According to WC, Ta2NbV2N5 (P3m1) has a DOS near E_F (about ±0.2 eV) of 0.108 states/eV per atom. According to HISS+SOC, LaPt5P (P4/mmm) has a theoretical electronic band gap of 0.00 eV.